Computed values

hexagonal ordered NiP0.5As0.5 [P-6m2] by PBEsol -> Debye temperature derived from elastic moduli 400.9 K
TiAg3 [Pm-3m], (111) surface, 7.1 Å film by PBEsol -> DOS near EF (about ±0.2 eV) 1.291 states/eV per atom, spin polarisation near the Fermi level 55.96 %, largest local spin magnetic moment μ_spin 1.314 Bohr magnetons
trigonal GaBSb2(11-20) surface [P3m1], slab thickness = 7.9 Å by PBEsol -> computed minimum direct band gap 0.697 eV
cubic ordered CdTe0.25S0.75 [Pm-3m] by PBEsol -> atomic volume 21.6 Å³ per atom